Calculated properties

Crystal	Symmetry	System	Method	Remark	Magnetic moment per atom [μ_B/atom]
orthorhombic intermetallic Ag4Co	Ibam, #72	uniaxially strained by -0.75% along [100]	r²SCAN	-	0.38
orthorhombic intermetallic CoCuAl	Imma, #74	-	MS-PBEl	-	0.34
tetragonal intermetallic CrPt4Cu3	I4/mmm, #139	-	r²SCAN	-	0.39
Fe5Pt2	C2/m	-	TM	-	2.04
tetragonal intermetallic Pt4NiCu3	P4/mmm, #123	-	MVS	-	0.22
tetragonal intermetallic Pd8Mn	I4/mmm, #139	ferromagnetic	LDA	-	0.51
monoclinic zirconium vanadium platinum selenide ZrVPt2Se8	P2/m, #10	-	GAM	-	0.10
hexagonal intermetallic Ti5Al4	P6_3/mcm, #193	at the lattice parameters of Zr5Al4	r2SCAN+D3(BJ)-ATM	doubtful	0.29
rhombohedral manganese chromium fluoride MnCrF6	R-3, #148	at the lattice parameters of CdCrF6	GGA-PBEsol	-	0.88
Gd3Al5O12	Ia-3d	on the lattice of Gd3Ga5O12	HSE06	-	1.05
tetragonal intermetallic CrRh6Au	P4/mmm, #123	-	GGA-PBEsol	-	0.04
tetragonal intermetallic TiMn2Fe5	I4/mmm, #139	under 2.5 GPa	LDA	-	0.35
trigonal chromium platinum fluoride CrPtF6	P-31c, #163	at the lattice parameters of CoPtF6	GGA-PBEsol	-	0.50
tetragonal intermetallic CrPt2Cd	P4/mmm, #123	at the lattice parameters of CrPt2Ag	GGA-PBEsol	-	0.00
cubic intermetallic Fe4PtPd	F-43m, #216	FM configuration	GGA-PBEsol	-	1.67
CsCoCl3	P63/mmc	+0.75% biaxial strain in the (0001) plane	r²SCAN	-	0.60